DFT results

Task: estimate the HSE06 ΔSCF on r2SCAN geometries result for a metal with a share of the trapped electrons at interstitial H (charge -1; with two electrons trapped on metals) in amorphous 1:3:6 indium-gallium-zinc oxide (remark: not checked against measurements; a learned potential made the glass; some sites may ionize in a larger cell; most sites include a lasting rearrangement of the glass; most sites are probably less stable than at charge +1).
Answer: scatter (1σ) of the core-level In 3d binding-energy shift (over 17 sites where that is In) 0.32 eV and scatter (1σ) of the core-level Zn 2p binding-energy shift (over 29 sites where that is Zn) 0.36 eV

Q: What does LAK ΔSCF on r2SCAN geometries give for a metal with a share of the trapped electrons at interstitial H (charge -1; with two electrons trapped on metals) in glassy InGaZnO₄ (remark: not checked against measurements; a learned potential made the glass; some sites may ionize in a larger cell; some sites aren't minima in HSE06; most sites include a lasting rearrangement of the glass; most sites are probably less stable than at charge +1)?
A: The scatter (1σ) of the core-level In 3d binding-energy shift (over 68 sites where that is In) is 0.28 eV and the scatter (1σ) of the core-level Zn 2p binding-energy shift (over 24 sites where that is Zn) is 0.36 eV.